Relaxed structures from a DFT study of these cases:
- MoO2Cl2 adsorbed on GaN(0001), with OH on three in four of the top Ga atoms and H2O on the rest
- the reaction O-H* + MoO2Cl2 → O-MoOCl2(OH)* on GaN(0001), with OH on three in four of the top Ga atoms and H2O on the rest
- the reaction O-H* + MoO2Cl2 → O-MoO2Cl* + HCl on GaN(0001), with OH on three in four of the top Ga atoms and H2O on the rest

They can include metastable forms and reference structures, such as a clean host or a free molecule. Learned potentials proposed many of the starting structures, and made any amorphous part.

A slab (ClGa48H23MoN48O14), relaxed in r2SCAN+rVV10 with the first 57 atoms held:
135
Lattice="11.0056 0 0 -5.5028 9.5311 0 0 0 30" pbc="T T F"
H 1.828 0.011 6
H -0.904 1.588 6.001
H 1.827 3.166 6.001
H 7.331 3.188 6
H 4.599 4.765 6.001
H 7.33 6.343 6
H 1.828 6.365 6.001
H -0.904 7.942 6.001
H 1.828 9.52 6.001
N 7.339 0.003 7.021
N 4.586 1.588 6.954
N 10.085 1.588 7.021
N 1.836 3.18 7.021
N 7.339 3.174 7.02
N -0.917 4.766 6.954
N 4.582 4.765 7.021
N -3.667 6.357 7.02
N 1.836 6.351 7.021
N -0.921 7.942 7.021
N 4.586 7.942 6.954
N -3.667 9.528 7.02
Ga 3.708 0.068 7.604
Ga 0.917 1.588 7.64
Ga 6.341 1.589 7.604
Ga 3.708 3.109 7.604
Ga -1.795 3.245 7.604
Ga 0.839 4.766 7.604
Ga 6.42 4.765 7.64
Ga -1.795 6.286 7.604
Ga 3.708 6.422 7.604
Ga 0.917 7.942 7.64
Ga 6.342 7.943 7.604
Ga 3.708 9.463 7.604
N 3.668 0 9.56
N 9.171 0 9.56
N 0.917 1.588 9.56
N 6.42 1.588 9.56
N -1.834 3.177 9.56
N 3.668 3.177 9.56
N 0.917 4.766 9.56
N 6.42 4.766 9.56
N -1.834 6.354 9.56
N 3.668 6.354 9.56
N -4.586 7.943 9.56
N 0.917 7.943 9.56
Ga 1.834 0 10.198
Ga 7.337 0 10.198
Ga -0.917 1.588 10.198
Ga 4.586 1.588 10.198
Ga 1.834 3.177 10.198
Ga 7.337 3.177 10.198
Ga -0.917 4.766 10.198
Ga 4.586 4.766 10.198
Ga -3.668 6.354 10.198
Ga 1.834 6.354 10.198
Ga -0.917 7.943 10.198
Ga 4.586 7.943 10.198
N 1.827 0.004 12.137
N -0.9 1.596 12.137
N 4.582 1.594 12.137
N 1.835 3.187 12.149
N 7.332 3.184 12.147
N -0.917 4.765 12.137
N 1.84 6.341 12.144
N 7.324 6.348 12.146
N -0.903 7.941 12.134
N 4.582 7.938 12.134
N 1.832 9.527 12.137
N 4.583 4.762 12.152
Ga 3.667 0.001 12.757
Ga 9.18 0.006 12.751
Ga 0.936 1.603 12.813
Ga 6.414 1.588 12.775
Ga -1.831 3.179 12.777
Ga 3.665 3.175 12.816
Ga 0.909 4.767 12.822
Ga 6.401 4.761 12.822
Ga -1.836 6.352 12.754
Ga 3.67 6.351 12.812
Ga 0.937 7.922 12.792
Ga 6.41 7.948 12.775
N 9.18 0.02 14.682
N 6.415 1.581 14.723
N 9.173 3.168 14.719
N -1.849 6.371 14.691
N 0.945 7.907 14.734
N 6.404 7.951 14.728
N -1.837 9.517 14.687
N 0.952 1.609 14.753
N 3.673 3.141 14.762
N 0.86 4.77 14.768
N 6.394 4.76 14.784
N 3.688 6.381 14.753
Ga -0.906 7.943 15.242
Ga -0.903 1.587 15.317
Ga 4.58 1.554 15.349
Ga 7.347 3.16 15.346
Ga 7.323 6.361 15.291
Ga 4.579 7.973 15.328
Ga 1.842 9.527 15.292
Ga 1.842 0.001 15.361
Ga -0.967 4.775 15.378
Ga 1.853 3.244 15.493
Ga 4.498 4.746 15.51
Ga 1.866 6.274 15.523
O 2.761 4.802 16.63
O 7.533 0.052 17.151
O 4.465 1.155 17.167
O -0.805 1.587 17.191
O 7.413 3.177 17.205
O -1.278 5.001 17.185
O -3.461 6.576 17.202
O -0.85 8.121 17.18
O 4.377 8.162 17.208
O -3.659 9.163 17.17
O 1.357 2.684 17.308
O 5.23 4.4 17.32
O 1.501 6.987 17.347
H 0.392 2.182 17.374
H -2.586 6.139 17.42
H -3.452 7.577 17.396
H -0.82 9.124 17.364
H 10.295 0.675 17.507
H 6.148 3.995 17.476
H -1.712 4.214 17.548
H 0.001 7.684 17.466
H 7.574 2.296 17.571
H 2.856 5.023 17.582
H 2.413 0.242 17.656
H 4.892 1.781 17.759
H 1.394 3.412 17.939
H 4.888 4.943 18.075
Mo 2.747 8.142 18.062
Cl 3.63 5.987 19.263
O 2.606 8.737 19.63

A slab (Cl2Ga48H24MoN48O14), relaxed in r2SCAN+rVV10 with the first 57 atoms held:
137
Lattice="11.0056 0 0 -5.5028 9.5311 0 0 0 30" pbc="T T F"
H 1.828 0.011 6
H -0.904 1.588 6.001
H 1.827 3.166 6.001
H 7.331 3.188 6
H 4.599 4.765 6.001
H 7.33 6.343 6
H 1.828 6.365 6.001
H -0.904 7.942 6.001
H 1.828 9.52 6.001
N 7.339 0.003 7.021
N 4.586 1.588 6.954
N 10.085 1.588 7.021
N 1.836 3.18 7.021
N 7.339 3.174 7.02
N -0.917 4.766 6.954
N 4.582 4.765 7.021
N -3.667 6.357 7.02
N 1.836 6.351 7.021
N -0.921 7.942 7.021
N 4.586 7.942 6.954
N -3.667 9.528 7.02
Ga 3.708 0.068 7.604
Ga 0.917 1.588 7.64
Ga 6.341 1.589 7.604
Ga 3.708 3.109 7.604
Ga -1.795 3.245 7.604
Ga 0.839 4.766 7.604
Ga 6.42 4.765 7.64
Ga -1.795 6.286 7.604
Ga 3.708 6.422 7.604
Ga 0.917 7.942 7.64
Ga 6.342 7.943 7.604
Ga 3.708 9.463 7.604
N 3.668 0 9.56
N 9.171 0 9.56
N 0.917 1.588 9.56
N 6.42 1.588 9.56
N -1.834 3.177 9.56
N 3.668 3.177 9.56
N 0.917 4.766 9.56
N 6.42 4.766 9.56
N -1.834 6.354 9.56
N 3.668 6.354 9.56
N -4.586 7.943 9.56
N 0.917 7.943 9.56
Ga 1.834 0 10.198
Ga 7.337 0 10.198
Ga -0.917 1.588 10.198
Ga 4.586 1.588 10.198
Ga 1.834 3.177 10.198
Ga 7.337 3.177 10.198
Ga -0.917 4.766 10.198
Ga 4.586 4.766 10.198
Ga -3.668 6.354 10.198
Ga 1.834 6.354 10.198
Ga -0.917 7.943 10.198
Ga 4.586 7.943 10.198
N 1.829 0.006 12.135
N -0.905 1.601 12.138
N 4.583 1.592 12.146
N 7.328 3.181 12.147
N -0.913 4.765 12.138
N 4.583 4.755 12.144
N 1.83 6.344 12.143
N 7.328 6.342 12.142
N -0.904 7.947 12.14
N 4.582 7.942 12.13
N 1.834 9.527 12.138
N 1.841 3.183 12.152
Ga 3.662 0.005 12.771
Ga 9.179 0.009 12.754
Ga 0.932 1.603 12.808
Ga 6.417 1.584 12.783
Ga -1.839 3.185 12.776
Ga 3.668 3.176 12.831
Ga 0.914 4.761 12.825
Ga 6.397 4.759 12.82
Ga 3.668 6.346 12.784
Ga -1.832 6.354 12.753
Ga 0.937 7.931 12.799
Ga 6.415 7.944 12.761
N 9.186 0.022 14.693
N 0.935 1.604 14.745
N 6.425 1.573 14.732
N 9.159 3.182 14.722
N -1.841 6.372 14.691
N 3.686 6.37 14.703
N 0.946 7.926 14.75
N 6.413 7.939 14.7
N -1.852 9.521 14.712
N 3.685 3.147 14.786
N 0.877 4.757 14.773
N 6.385 4.761 14.781
Ga -0.909 1.598 15.288
Ga 7.324 6.356 15.277
Ga -0.905 7.945 15.254
Ga 4.582 7.949 15.291
Ga 1.861 9.53 15.338
Ga 4.591 1.555 15.361
Ga 7.331 3.168 15.357
Ga -0.953 4.78 15.367
Ga -3.687 9.526 15.361
Ga 1.865 3.222 15.525
Ga 4.493 4.776 15.518
Ga 1.894 6.277 15.487
O 2.771 4.842 16.657
O 4.384 7.903 17.132
O 7.633 0.152 17.196
O 4.549 1.139 17.183
O -0.816 1.851 17.187
O 7.29 3.201 17.213
O -1.242 5.088 17.173
O -3.434 6.514 17.195
O 1.638 7.082 17.232
O -0.96 8.16 17.191
O -3.836 9.101 17.161
O 1.506 2.527 17.262
H 0.22 2.133 17.372
O 5.241 4.625 17.358
H -2.549 6.052 17.381
H -3.41 7.494 17.414
H -0.898 9.19 17.361
H 6.113 4.138 17.53
H 7.498 2.342 17.606
H 2.824 5.107 17.592
H -0.214 7.701 17.618
H 5.151 8.269 17.599
H 1.982 0.287 17.726
H 5.148 1.648 17.739
H -1.414 4.271 17.657
H 9.912 1.168 17.843
H 1.808 3.124 17.953
H 4.946 5.214 18.078
Mo 2.425 8.259 18.35
Cl 3.448 6.273 19.463
O 1.234 8.484 19.51
Cl 9.588 0.043 19.558

A slab (Ga48H24N48O12), relaxed in r2SCAN+rVV10 with the first 57 atoms held:
132
Lattice="11.0056 0 0 -5.5028 9.5311 0 0 0 30" pbc="T T F"
H 1.828 0.011 6
H -0.904 1.588 6.001
H 1.827 3.166 6.001
H 7.331 3.188 6
H 4.599 4.765 6.001
H 7.33 6.343 6
H 1.828 6.365 6.001
H -0.904 7.942 6.001
H 1.828 9.52 6.001
N 7.339 0.003 7.021
N 4.586 1.588 6.954
N 10.085 1.588 7.021
N 1.836 3.18 7.021
N 7.339 3.174 7.02
N -0.917 4.766 6.954
N 4.582 4.765 7.021
N -3.667 6.357 7.02
N 1.836 6.351 7.021
N -0.921 7.942 7.021
N 4.586 7.942 6.954
N -3.667 9.528 7.02
Ga 3.708 0.068 7.604
Ga 0.917 1.588 7.64
Ga 6.341 1.589 7.604
Ga 3.708 3.109 7.604
Ga -1.795 3.245 7.604
Ga 0.839 4.766 7.604
Ga 6.42 4.765 7.64
Ga -1.795 6.286 7.604
Ga 3.708 6.422 7.604
Ga 0.917 7.942 7.64
Ga 6.342 7.943 7.604
Ga 3.708 9.463 7.604
N 3.668 0 9.56
N 9.171 0 9.56
N 0.917 1.588 9.56
N 6.42 1.588 9.56
N -1.834 3.177 9.56
N 3.668 3.177 9.56
N 0.917 4.766 9.56
N 6.42 4.766 9.56
N -1.834 6.354 9.56
N 3.668 6.354 9.56
N -4.586 7.943 9.56
N 0.917 7.943 9.56
Ga 1.834 0 10.198
Ga 7.337 0 10.198
Ga -0.917 1.588 10.198
Ga 4.586 1.588 10.198
Ga 1.834 3.177 10.198
Ga 7.337 3.177 10.198
Ga -0.917 4.766 10.198
Ga 4.586 4.766 10.198
Ga -3.668 6.354 10.198
Ga 1.834 6.354 10.198
Ga -0.917 7.943 10.198
Ga 4.586 7.943 10.198
N 1.831 0.002 12.134
N -0.913 1.584 12.149
N 4.579 1.594 12.142
N 7.33 3.171 12.136
N -0.927 4.761 12.135
N 4.59 4.766 12.146
N -3.662 6.356 12.133
N 1.828 6.352 12.14
N 4.578 7.947 12.143
N -0.898 7.952 12.133
N 1.842 9.529 12.15
N 1.832 3.173 12.151
Ga 9.174 0.001 12.821
Ga 0.918 1.58 12.801
Ga 6.411 1.58 12.795
Ga 3.669 3.177 12.791
Ga 9.162 3.171 12.787
Ga 0.901 4.766 12.78
Ga 6.432 4.766 12.772
Ga -1.816 6.369 12.769
Ga 3.661 6.358 12.779
Ga 0.928 7.945 12.813
Ga 6.416 7.944 12.77
Ga -1.835 9.529 12.784
N 6.395 1.575 14.729
N 9.143 3.164 14.724
N 0.876 4.754 14.721
N 6.438 4.781 14.718
N -1.807 6.385 14.699
N 3.656 6.35 14.72
N 6.416 7.935 14.703
N -1.842 9.529 14.706
N 0.925 1.575 14.756
N 3.663 3.196 14.771
N 0.946 7.933 14.757
N 3.687 9.526 14.79
Ga 1.814 3.179 15.311
Ga 4.597 4.788 15.296
Ga -3.639 6.375 15.275
Ga 7.336 0.002 15.424
Ga -0.919 1.6 15.395
Ga 4.566 1.566 15.389
Ga 7.309 3.161 15.369
Ga -0.964 4.771 15.356
Ga 1.82 6.327 15.379
Ga 4.595 7.914 15.384
Ga -0.897 7.967 15.405
Ga -3.658 9.5 15.378
O 7.447 0.215 17.236
O 4.202 1.371 17.181
O -0.769 1.968 17.206
O 1.55 3.295 17.236
O 6.951 3.278 17.179
O -1.335 4.893 17.165
O 4.856 4.889 17.221
O 1.874 5.846 17.153
O -3.377 6.391 17.199
O 4.728 7.489 17.186
O -0.808 8.08 17.217
O -3.778 9.14 17.184
H -2.508 5.83 17.35
H 1.559 4.288 17.447
H 5.709 4.398 17.425
H 4.922 5.886 17.415
H 0.685 2.855 17.472
H -1.515 4.01 17.52
H -3.226 7.334 17.453
H -1.044 8.987 17.468
H 7.023 2.392 17.568
H 5.409 8.04 17.6
H 2.288 0.225 17.672
H 4.441 2.126 17.726
H 1.226 9.257 17.66
H 9.788 1.331 17.773
H 2.318 6.455 17.751
